At the r²SCAN+rVV10 level, the (100) surface of InAlS3 (Pnnm) shows an ionisation energy of 7.16 eV.
At the r²SCAN+rVV10 level, the (100) face of Al2SrTe4 (I422) shows an ionisation energy of 5.83 eV.
At the r²SCAN+rVV10 level, the (001) face of CrLaSe3 (Pnma) shows an ionisation energy of 4.64 eV.
At the r²SCAN+rVV10 level, the (110) face of ZnCN2 (I-42d) shows an ionisation energy of 6.29 eV.
At the r²SCAN+rVV10 level, the (0001) surface of LuOF (R-3m) shows an ionisation energy of 7.21 eV.
At the r²SCAN+rVV10 level, the (0001) surface of CsHf2N3 (P-3m1) shows an ionisation energy of 1.20 eV.
At the r²SCAN level, the (001) face of PdSr2O3 (Immm) shows an ionisation energy of 2.98 eV.
At the r²SCAN+rVV10 level, the (11-20) surface of LiAlPH (P3m1) shows an ionisation energy of 5.39 eV.
At the r²SCAN level, the (001) surface of NdThP3Se (P2/m) (remark: 4f levels left out) shows an ionisation energy of 5.41 eV.
At the r²SCAN+rVV10 level, the (010) face of NbOCl3 (Cc) shows an ionisation energy of 8.21 eV.
At the r²SCAN+rVV10 level, the (0001) face of LaSBr (R-3m) shows an ionisation energy of 6.76 eV.
At the r²SCAN+rVV10 level, the (010) surface of InCl (Cmcm) shows an ionisation energy of 4.34 eV.
According to r²SCAN+rVV10, the (01-11) face of MgGeTe2 (P-3m1) has an ionisation energy of 4.69 eV.
According to r²SCAN+rVV10, the (100) face of CsBO2 (C2) has an ionisation energy of 3.67 eV.
At the r²SCAN level, the (01-11) surface of Th2N2Se (P-3m1) shows an ionisation energy of 4.69 eV.
At the r²SCAN+rVV10 level, the (10-11) surface of MgBe2N2 (P-3m1) shows an ionisation energy of 4.14 eV.
At the r²SCAN level, the (110) face of PbLiF3 (Pm-3m) shows an ionisation energy of 7.84 eV.
According to r²SCAN+rVV10, the (01-12) face of alpha-AlF3 (R-3c) has an ionisation energy of 10.05 eV.
At the r²SCAN level, the (010) face of PON (I212121) shows an ionisation energy of 8.71 eV.
At the r²SCAN+rVV10 level, the (010) face of PbSi2O5 (Pmn21) shows an ionisation energy of 6.32 eV.
At the rev-vdW-DF2 level, the (0001) face of PdO2 (P-3m1) shows an ionisation energy of 7.61 eV.
According to r²SCAN+D4, the (010) face of BN (Fmm2) has an ionisation energy of 5.91 eV.
At the r²SCAN+rVV10 level, the (11-28) face of BiBa3BO3 (P63/mmc) shows an ionisation energy of 2.84 eV.
At the r²SCAN+rVV10 level, the (010) surface of Na3Ca2BiO6 (Fddd) shows an ionisation energy of 4.50 eV.
At the r²SCAN+rVV10 level, the (001) surface of LuSI (Pmmn) shows an ionisation energy of 6.67 eV.
According to r²SCAN+rVV10, the (0001) face of hexagonal GaTe has an ionisation energy of 5.15 eV. As measured, GaTe (C2/m) has an ionisation energy of 4.95 eV.
According to r²SCAN+rVV10, the (110) surface of Si2N3H (Cmc21) has an ionisation energy of 6.70 eV.
At the r²SCAN+rVV10 level, the (100) face of perovskite ZrBaS3 shows an ionisation energy of 6.17 eV.
At the r²SCAN+rVV10 level, the (100) surface of Li2PbZnO4 (I-4) shows an ionisation energy of 6.94 eV.
At the r²SCAN level, the (10-10) face of MgO (P63/mmc) shows an ionisation energy of 4.95 eV. When MgO (Fm-3m) is measured, the ionisation energy is 6.7 eV (MIES).
According to r²SCAN+rVV10, the (100) surface of ThTe2 (Pnma) has an ionisation energy of 5.61 eV.
At the r²SCAN+rVV10 level, the (111) face of vacancy-ordered double perovskite TiK2Cl6 shows an ionisation energy of 7.03 eV.